1. amorphous Al₂O₃ surface at a coverage of 7.2 F atoms per nm², In atom (in C2H6In; bonded to 2 C, and to 2 F of the surface) of reacted InMe3 (split into C2H6In (on F) and CH3 (on Al)), areal coverage of 0.90 per square nanometer: r2SCAN ΔSCF on r2SCAN+rVV10 geometries (remark: its lab check passed, but had no case like this; one small patch, and a learned potential made the glass; the surface is metastable, as it has a lower form; its calibration, in a metal, may not carry over; other products may be lower) EB(In 3d5/2) (adsorbate-free surface E_vac = 0, calibrated to one experimental line) 452.41 eV